A neutral tellurium-on-sulfur antisite defect (Te_S) (site 4 of 4) in Cd1 S4 Te1 Zn4 [Cm] (30-atom cell) was studied in rev-vdW-DF2, where its computed occupied-unoccupied gap equals 0.084 eV.

Within PBE+D3(BJ), a germanium-for-gallium substitution (Ge_Ga) (site 1 of 4) in ordered GaSe0.75S0.25 [P3m1] (1 in 16) (remark: doubtful: the moment doesn't fit the electron count, so bands are partly filled on this k-mesh) is found to have a computed occupied-unoccupied gap of 0.000 eV.

B substituting for Si in SnSiGe2 [P-4m2] (12.5% B) was studied in DFT-LDA, where its computed occupied-unoccupied gap equals 0.000 eV.

A neutral N interstitial in GaAlNP [P3m1] (36-atom cell) was studied in DFT (PBE), where its computed occupied-unoccupied gap equals 0.000 eV.

A bromine-for-sulfur substitution (Br_S) (next to 3 Cd and 1 Hg) in ordered Cd0.5Hg0.5S [P3m1] (25% Br) was studied in DFT (PBEsol), where its computed occupied-unoccupied gap equals 0.000 eV.

Within rev-vdW-DF2, a neutral vacancy (V_C) in rhombohedral graphite (carbon) [R-3m] (32-atom cell) (remark: doubtful: the moment doesn't fit the electron count, so bands are partly filled on this k-mesh) is found to have a computed occupied-unoccupied gap of 0.000 eV.

A neutral sulfur vacancy (V_S) (next to 3 Mo) in ordered Mo0.5W0.5S2 [P-6m2] (under +1.6% of biaxial strain in the (0001) plane, 24-atom cell) was studied in rev-vdW-DF2, where its computed occupied-unoccupied gap equals 0.043 eV.

A neutral vacancy (V_Si) (site 3 of 4) in elemental silicon [P-1] (32-atom cell) was studied in DFT (PBE), where its computed occupied-unoccupied gap equals 0.200 eV.

Within r2SCAN0, Cl substituting for Se (site 3 of 4) in AlGaP2Se8 [C2] (12.5% Cl) is found to have a computed occupied-unoccupied gap of 1.840 eV, a net spin magnetisation per cell of 1 μ_B and a highest spin magnetic moment among all atomic sites of 0.192 μ_B.

A fluorine-for-nitrogen substitution (F_N) (site 4 of 4) in N6 Nb5 Ta1 [Pmm2] (1 in 12) was studied in DFT (PBEsol), where its computed occupied-unoccupied gap equals 0.000 eV.

A magnesium-for-gallium substitution (Mg_Ga) in gallium(III) antimonide [P3m1] (1 in 18) was studied in DFT (PBEsol), where its computed occupied-unoccupied gap equals 0.000 eV.

magnesium germanium nitride [P3m1] was studied in vdW-DF2, where its computed occupied-unoccupied gap equals 0.184 eV.